SevenNet-l3i5 (machine-learned potential) gives Cd1 Hg1 S5 Zn3 (space group Pm, monoclinic) an atomic volume of 22.7 Å^3/atom.
PET-OMat-S (machine-learned potential) predicts that Fe6GaGe (space group Fm-3m) has a compression modulus of 140 GPa.
hybrid DFT (HSE06) gives the (110) surface of molybdenum diarsenide (MoAs2) (space group C2/m, monoclinic) (t_film = 6.1 Å) a computed energy gap of 0.00 eV. As measured, bulk MoAs2 (C2/m) has a band gap of 0 eV (a metal, no gap).
rVV10 predicts that Ge1 Ru2 Sn1 (space group P4/mmm, tetragonal) (remark: doubtful: it includes the strain energy of another functional's geometry) has an E_f of -0.01 eV/atom.